First-principles data

DFT (PBEsol) run on FePt3Ni2 (Cmmm, no. 65) finished: D(E) averaged from about 0.2 eV below to about 0.2 eV above EF = 0.931 states/eV per atom, spin polarisation of the electronic states near the Fermi level = -44.79 %, Voigt–Reuss–Hill shear modulus = 108.4 GPa, VRH-averaged elastic modulus E = 283.6 GPa, largest atomic spin magnetic moment = 3.102 μ_B, νH = 0.308
rVV10 run on In3Te4 (R-3m, no. 166), +4.5% shear strain between [11-20] and [0001] finished: D(E) averaged from about 0.2 eV below to about 0.2 eV above EF = 0.271 states/eV per atom, strain energy = 2.266 meV per atom, τ = 0.487 GPa